We ran CCSD(T) on pairs of molecules (with Hartree-Fock, MP2 and D4 for the rest) on As4S3 [P213] and found that its lattice energy by CCSD(T) is 101.9 kJ/mol.